{"formula": "CaScMg4Cu4", "sg": "#2", "xc": "LDA", "remark": "doubtful: the cell and its end members may not have kept one structure", "energy of mixing from CaMg2Cu2 and ScMg2Cu2 in the C2/m structure [meV/atom]": 42.72}